Calculated properties

monoclinic Y<sub>2</sub>O<sub>3</sub> [C2/m], +2.25% [100] uniaxial strain, lateral dimensions fixed by revTPSS => computed bandgap 4.1 eV [measured: unstrained Y2O3 (Ia-3): band gap = 5.6 eV (approximate value)]
AuSr<sub>2</sub>O<sub>2</sub>Br [R-3m] by DFT-PBEsol => atomic volume 23 Å^3/atom
SrPb<sub>3</sub>O<sub>4</sub> [Pm-3m] by TM => heat of formation -1.5 eV per atom
Ru3ZnSiGe [I4/mmm] by DFT-PBEsol => computed bandgap 0.0 eV